First-principles data

Q: What does r2SCAN give for SrSnS<sub>2</sub> [R-3m, No. 166]?
A: The m<sub>e</sub>* is 0.29 m_e.

Q: What does r2SCAN give for Ca<sub>3</sub>Ti<sub>2</sub>O<sub>7</sub> [Imm2, No. 44]?
A: The m<sub>e</sub>* is 0.74 m_e.

Task: estimate the PBEsol+U result for BeZn<sub>2</sub>SeTe<sub>2</sub> [P3m1, No. 156].
Answer: m<sub>e</sub>* 0.13 m_e

Task: estimate the LDA result for AlS [P63/mmc].
Answer: m<sub>e</sub>* 0.51 m_e

Q: What does r2SCAN give for BaCa<sub>2</sub>InO<sub>4</sub>F [I4/mcm, No. 140] (cell parameters taken from BaCa<sub>2</sub>GaO<sub>4</sub>F)?
A: The m<sub>e</sub>* is 0.51 m_e.

Q: What does GLLB-SC give for B2PN [I-42d] (remark: doubtful)?
A: The m<sub>e</sub>* is 0.35 m_e.

Task: estimate the AM05 result for MgAlInSiO<sub>6</sub> [R3, No. 146].
Answer: m<sub>e</sub>* 0.36 m_e

Q: What does rVV10 give for C<sub>28</sub>H<sub>24</sub>N<sub>2</sub>O<sub>4</sub>S<sub>4</sub> [P-1, No. 2] (under an applied pressure of 2 GPa) (remark: doubtful: the cell isn't fully relaxed)?
A: The m<sub>e</sub>* is 1.65 m_e.

Task: estimate the r2SCAN result for TiMoNbO<sub>6</sub> [P-31c, No. 163] (remark: not the ground state).
Answer: m<sub>e</sub>* 0.70 m_e

Task: estimate the HLE16 result for β-lithium nitride (sheared by +4.5% between the [11-20] and [1-100] axes).
Answer: m<sub>e</sub>* 0.43 m_e

Q: What does r²SCAN+rVV10 give for Ta<sub>4</sub>Os<sub>2</sub>NiPdSn<sub>4</sub> [I-4, No. 82] (+3% equibiaxial strain in (001)) (remark: doubtful)?
A: The m<sub>e</sub>* is 0.83 m_e.

Q: What does r2SCAN give for CuAgSbO<sub>3</sub> [Pc, No. 7]?
A: The m<sub>e</sub>* is 1.89 m_e.

Task: estimate the LDA result for perfluoropentacene [P2<sub>1</sub>/c, No. 14] (-3% (010) biaxial strain, out-of-plane dimension fixed).
Answer: m<sub>e</sub>* 2.30 m_e

Q: What does r2SCAN give for BaSrAl<sub>4</sub>O<sub>8</sub> [P-31m, No. 162]?
A: The m<sub>e</sub>* is 0.41 m_e.

Q: What does r2SCAN give for La<sub>2</sub>S<sub>2</sub>HF [Ama2, No. 40]?
A: The m<sub>e</sub>* is 0.48 m_e.

Q: What does r²SCAN+D3(BJ) give for La<sub>3</sub>TiO<sub>4</sub>Cl<sub>5</sub> [Pnma, No. 62] (-1% equibiaxial strain in (100))?
A: The m<sub>e</sub>* is 2.29 m_e.

Task: estimate the LDA result for CaTl2I4 [C2/m].
Answer: m<sub>e</sub>* 0.44 m_e

Task: estimate the r2SCAN result for Ba<sub>4</sub>Al<sub>2</sub>Ge<sub>2</sub>AsP [Pm, No. 6].
Answer: m<sub>e</sub>* 0.44 m_e

Q: What does HLE16 give for Zn<sub>2</sub>Hg<sub>2</sub>SeTe<sub>3</sub> [Cm, No. 8]?
A: The m<sub>e</sub>* is 0.06 m_e.

Task: estimate the HSE12s+SOC result for Hg<sub>2</sub>Zn<sub>5</sub>Te<sub>7</sub> [I-4m2, No. 119].
Answer: m<sub>e</sub>* 0.09 m_e

Q: What does optB86b-vdW give for Ga<sub>5</sub>PAs<sub>3</sub>Sb [Imm2, No. 44] (remark: doubtful: the gap is so narrow that the bands may be inverted)?
A: The m<sub>e</sub>* is 0.02 m_e.

Task: estimate the r2SCAN result for lead dioxide [I4/m, No. 87].
Answer: m<sub>e</sub>* 0.29 m_e

Q: What does MS2 give for InGaMgO4 [R3m]?
A: The m<sub>e</sub>* is 0.25 m_e.

Task: estimate the PBEsol result for SrCaO<sub>2</sub> [R-3m, No. 166] (+2% equibiaxial strain in (0001)).
Answer: m<sub>e</sub>* 0.53 m_e

Q: What does HSE06 give for Mg<sub>2</sub>ScBiO<sub>6</sub> [R3, No. 146]?
A: The m<sub>e</sub>* is 0.56 m_e.

Experiment gives unstrained Bi2Se3 (R-3m) an electron mass of 0.16 m_e (density-of-states, from transport, extrapolated to band edge).
Q: What does PBEsol give for orthorhombic bismuth(III) selenide (sheared by +2.25% between the [010] and [001] axes)?
A: The m<sub>e</sub>* is 0.19 m_e.

Q: What does vdW-DF-C09 give for beta-vanadium(V) oxide [P2<sub>1</sub>/m, No. 11] (remark: doubtful)?
A: The m<sub>e</sub>* is 1.00 m_e.

Task: estimate the PBEsol+D3(BJ) result for BaSrSbI [R3m, No. 160].
Answer: m<sub>e</sub>* 0.33 m_e

Task: estimate the r2SCAN result for Ga<sub>5</sub>N<sub>2</sub>P<sub>2</sub>As [Imm2, No. 44].
Answer: m<sub>e</sub>* 0.11 m_e

Task: estimate the PBEsol result for SnGeSc4S8 [R3m].
Answer: m<sub>e</sub>* 0.81 m_e

Q: What does r2SCAN give for MgZnO2 [C2/m] (at 16 GPa) (remark: doubtful: the pseudopotential, basis or grid may have caused an error)?
A: The m<sub>e</sub>* is 0.32 m_e.

Task: estimate the r²SCAN+D3(BJ) result for C<sub>16</sub>H<sub>12</sub>N<sub>8</sub>Se<sub>2</sub> [P-1, No. 2] (remark: doubtful).
Answer: m<sub>e</sub>* 5.86 m_e